LDA on r2SCAN+rVV10 geometries predicts that a free-standing (001) film of 6 cation layers cut from polar orthorhombic (Pca21) ZrO2 (polar axis c, 1×2 cell, with 2 × (OH⁻ added on the positive face and H⁺ added on the negative face), doped with 1 Ta for Zr and 1 N for O per 53 Å² cell, dopants in the outermost cation layer at the polarization's negative face) (remark: not checked against measurements) has an energy of solution with monoclinic TaON as reactant and monoclinic ZrO₂ as product of -0.356 eV per Ta.